{"compound": "a-InGaZnO₄ (cooling rate 3 K/ps)", "system": "Zn atom (with a share of the trapped electrons; neighbours O at 1.95, 1.97 and 2.02 Å; nearest metal Ga at 2.54 Å; 1.49 Å from the defect) at an O vacancy (charge 0; the missing O was bonded to 1 In, 1 Ga and 2 Zn; nearest metals Ga at 1.5 Å, Zn at 1.5 Å, In at 2.2 Å, Zn at 2.5 Å and Zn at 3.6 Å)", "method": "HSE06 on r2SCAN geometries", "remark": "such values missed their lab check; a learned potential made the glass; the sign means little, as η is near 1", "quadrupole coupling C_Q of ⁶⁷Zn [MHz]": 11.3, "field-gradient asymmetry η": 0.93}